First-principles data

formula, symmetry, functional, result
KYVCl₆, "P3̄1c, No. 163", hybrid DFT (HSE06), maximum magnitude of the atomic-sphere moment μ(V) 2.51 μB
ErNi₃Al₉, "R32, No. 155", DFT (r2SCAN), (ρλ)_max (worst transport axis) 34.3 ×10⁻¹⁶ Ω m²